Calculated properties

Crystal; System; Functional; Remark; Result
β-gallium sesquioxide; carbon at the oxygen position complexed with fluorine at the oxygen position, charge -1, on the O site with 4 Ga at 1.87 to 2.07 Å and the O site with 3 Ga at 1.84 to 1.94 Å; DFT (r2SCAN); such values missed their lab check, which had only other elements; "initial-state Ga 2p binding-energy shift from the perfect crystal (mean over 2 atoms 1.6 Å from the defect's centre) -0.67 eV; initial-state Ga 2p binding-energy shift from the perfect crystal (one atom 2.6 Å from the defect's centre) -0.87 eV; initial-state Ga 2p binding-energy shift from the perfect crystal (one atom 3.1 Å from the defect's centre) 0.14 eV; initial-state Ga 2p binding-energy shift from the perfect crystal (one atom 3.2 Å from the defect's centre) -0.97 eV"
gallium mononitride; oxygen at the nitrogen position complexed with a nitrogen monovacancy, charge 0; DFT (r2SCAN); such values missed their lab check, which had only other elements; "initial-state Ga 2p binding-energy shift from the perfect crystal (one atom 1.0 Å from the defect's centre) 0.32 eV; initial-state Ga 2p binding-energy shift from the perfect crystal (one atom 1.9 Å from the defect's centre) 0.25 eV; initial-state Ga 2p binding-energy shift from the perfect crystal (mean over 2 atoms 2.5 Å from the defect's centre) 0.35 eV; initial-state Ga 2p binding-energy shift from the perfect crystal (mean over 2 atoms 3.2 Å from the defect's centre) 0.04 eV; initial-state Ga 2p binding-energy shift from the perfect crystal (one atom 3.4 Å from the defect's centre) 0.25 eV"